r2SCAN run on KAgPdBr6 in R3, rhombohedral finished: ρ = 4.72 g cm⁻³, formation energy with respect to competing phases = 38 meV atom⁻¹, cohesive energy (E_coh) = 2.47 eV atom⁻¹
r2SCAN+U run on Li2MnCrO4 in C2/m, monoclinic finished: ρ = 4.25 g cm⁻³, formation energy with respect to competing phases = 29 meV atom⁻¹